Formula	Symmetry	Functional	Modulus of rigidity (G) [GPa]	E-modulus [GPa]
orthorhombic FeVW₆Se₁₆	Amm2, #38	r2SCAN	23	57